Computed values

compound & symmetry & case & functional & result \\
\hline
TiTaB2 & Cmcm & - & r²SCAN & volume per atom 11 Å3/atom \\
Ca7HgO8 & Fm-3m & - & r²SCAN & total magnetic moment per atom 0.0 μB per atom \\
La$_{3}$SbTe$_{3}$ & P2$_{1}$3 & - & r2SCAN+rVV10 & volumetric mass density 6.79 g/cc; cohesive energy 5.09 eV atom⁻¹ \\
LiIrPd3Zn3 & R-3m & (11-20) surface & r²SCAN & surface energy 1.6 J/m^2 \\
CsTa8Si2Te8 & P4/m & - & r²SCAN & formation energy -0.7 eV atom⁻¹ \\
Au$_{4}$Pt$_{5}$Pd$_{3}$ & P4/mmm & (0 0 1)-oriented surface & r²SCAN & adsorption energy E$_{ads}$ of O at the r2SCAN level 2.13 eV; OOH adsorption energy using the regularized-restored SCAN (r²SCAN) functional 4.02 eV; E$_{ads}$(O) − E$_{ads}$(OOH) (r²SCAN) -1.89 eV \\
vaterite LuBO3 & C2/c & - & r²SCAN & formation energy -3.3 eV atom⁻¹ \\
Mn$_{4}$TaHf & P$\bar{6}$m2 & (0001)-oriented surface & r²SCAN & surface energy 2.5 J/m^2 \\
Al$_{2}$Cd$_{3}$F$_{12}$ & Ia$\bar{3}$d & - & r2SCAN+rVV10 & volume per atom 12 Å3/atom \\
Al$_{3}$VHfSc & R3m & (01$\bar{1}$2)-oriented surface & r²SCAN & surface energy 1.9 J/m^2 \\
TaCu$_{2}$AgSe$_{4}$ & Pma2 & - & r²SCAN & compression modulus 31 GPa \\
Sn$_{2}$HfMg$_{2}$Se$_{8}$ & P4$_{3}$ & - & HSE06 & theoretical band gap E$_{g}$ 1.5 eV \\